Simulation summary

Ge on Y's site next to a vacancy of O in cubic Y2O3 (space group Ia-3) (charge 0, spin 1/2, on the Y site with 6 O at a mean 2.28 Å, about C1 symmetry, nucleus: Y with 5 O at 2.21 to 2.30 Å, 3.79 Å from the atom with the most spin) was studied in PBEsol on HSE06 geometries (remark: this charge is never the stable one; the isotropic part lacks core polarization), where its isotropic ⁸⁹Y hyperfine coupling a equals -56.0 MHz and its axial ⁸⁹Y hyperfine coupling b (A∥ = a + 2b) equals -4.85 MHz.